r²SCAN+rVV10 gives an AuZn (110)/AlN (11-20) stack a d_min (film–substrate) of 1.97 Å and an interface dipole of 0.605 eV.

r²SCAN+rVV10 with HSE06 band edges predicts that SrO (100) on tetragonal PbTiO3 (100) has a valence band step from the substrate to the film of -0.587 eV and a conduction band step from the substrate to the film of 1.33 eV.

r²SCAN+rVV10 gives a SrCl2 (110)/CuGaSe2 (101) stack an ideal work of separation (W_sep) of 0.431 J m-2, a d_min (film–substrate) of 2.34 Å and an interface dipole of -1.47 eV.

r²SCAN+rVV10 predicts that monolayer WSi2N4 in contact with Ag (100) has an unrelaxed work of adhesion of 0.430 J m-2, an interlayer distance of 3.10 Å, a contact work function of 4.29 eV and a sheet-induced vacuum level shift of -0.786 eV.

r²SCAN+rVV10 with HSE06 band edges predicts that LaOCl (001) on In4Se3 (010) has a valence band step from the substrate to the film of -2.88 eV and a conduction band step from the substrate to the film of 2.10 eV.

r²SCAN+rVV10 with HSE06 band edges predicts that P42/mnm GeO2(110) on F-43m ZnSe(110) has a valence band step from the substrate to the film of -3.65 eV and a conduction band step from the substrate to the film of -2.24 eV.

r²SCAN+rVV10 with HSE06 band edges gives V2MoO8 (010) on SnS2 (0001) a valence band step from the substrate to the film of -0.692 eV and a conduction band step from the substrate to the film of -1.03 eV.

r²SCAN+rVV10 predicts that Mo (110) on Ca-terminated CaZrO3 (010) (orthorhombic perovskite type) (remark: this method failed a lab check: a work of adhesion's change between two substrates) has a separation work of 1.38 J m-2, a metal–substrate work of adhesion Wa (not exceeding 2σ_metal) of 1.38 J m-2 and a wetting angle of 126 °.

r²SCAN+rVV10 with HSE06 band edges predicts that CdCl2 (0001) on GeSe (100) has a valence band step from the substrate to the film of -3.89 eV and a conduction band step from the substrate to the film of -0.357 eV.

r²SCAN+rVV10 predicts that Fm-3m AcH2(110) on Fm-3m LiF(100) (remark: this method failed a lab check: work of separation) has an ideal work of separation (W_sep) of 0.455 J m-2.

r²SCAN+rVV10 predicts that W (110) on InTaO4 (010) (wolframite type) has an interfacial distance of 1.89 Å.

r²SCAN+rVV10 with HSE06 band edges gives a V3B4 (001)/BaZrO3 (100) Schottky contact (remark: this method failed a lab check: a barrier's change between two metals on one substrate) a Schottky barrier to the conduction band of 1.76 eV and a Schottky barrier to the valence band of 2.92 eV.

r²SCAN+rVV10 predicts that Fm-3m TiN(100) on Pm-3m AuZn(110) has an ideal work of separation (W_sep) of 1.49 J m-2, a d_min (film–substrate) of 2.23 Å and a work function of the film minus that of the substrate of -2.07 eV.

a dielectric-dependent hybrid with spin–orbit coupling predicts that β-Al0.5Ga1.5O3/β-Al1.5In0.25Ga0.25O3 on β-Al0.5Ga1.5O3(−201) (remark: this method failed a lab check: barrier for holes) has a valence band step from the second layer to the first layer of 0.112 eV.

r²SCAN+rVV10 with HSE06 band edges predicts that a CuSe2 (001)/AlGaN2 (010) [wurtzite (10-10)] Schottky contact (remark: this method failed a lab check: a barrier's change between two metals on one substrate) has a Schottky barrier to the conduction band of 1.39 eV and a Schottky barrier to the valence band of 3.00 eV.

r²SCAN+rVV10 predicts that P42/mnm MgF2(110) on Pnnm PtO2(110) has an ideal work of separation (W_sep) of 2.09 J m-2, a d_min (film–substrate) of 2.00 Å and an interface dipole of -0.696 eV.

r²SCAN+rVV10 with HSE06 band edges gives CaI2 (0001) on ZrGeTe4 (010) a valence band step from the substrate to the film of -2.14 eV and a conduction band step from the substrate to the film of 1.50 eV.

r²SCAN+rVV10 with HSE06 band edges predicts that a WN (10-10)/CaS (100) Schottky contact, fit 2 (remark: this method failed a lab check: a barrier's change between two metals on one substrate) has a Schottky barrier to the conduction band of 2.96 eV and a Schottky barrier to the valence band of 0.437 eV.

r²SCAN+rVV10 predicts that a Co2MnSi (110)/MoO3 (100) stack (remark: this method failed a lab check: work of separation) has an ideal work of separation (W_sep) of 1.02 J m-2.

r²SCAN+rVV10 with HSE06 band edges gives BaF2 (111) on cubic ZnS (111)A, fit 2 a valence band step from the substrate to the film of -4.22 eV and a conduction band step from the substrate to the film of 1.21 eV.

r²SCAN+rVV10 with HSE06 band edges gives a TiIr3 (110)/CaZrO3 (010) Schottky contact, fit 2 (remark: this method failed a lab check: a barrier's change between two metals on one substrate) a Schottky barrier to the conduction band of 1.99 eV and a Schottky barrier to the valence band of 3.64 eV.

r²SCAN+rVV10 gives a PdHg (101)/InF3 (01-12) stack, fit 3 a d_min (film–substrate) of 2.27 Å and an interface dipole of -0.841 eV.

r²SCAN+rVV10 with HSE06 band edges predicts that Pnma Li3PO4(110) on Pna21 ZnSiN2(100), fit 4 has a valence band step from the substrate to the film of -2.08 eV and a conduction band step from the substrate to the film of 1.00 eV.

r2SCAN predicts that rock-salt hafnium(IV) carbide has a crystal density of 12.66 g/cm3, an E_hull (compound itself excluded from the hull) of -79 meV per atom, a cohesive energy per atom of 8.07 eV per atom and a density of states at the Fermi level of 0.12 per eV per atom. In experiments on it, the density is 12.6 g/cm³ (theoretical density) and the cohesive energy is 7.985 eV per atom (NaCl-type).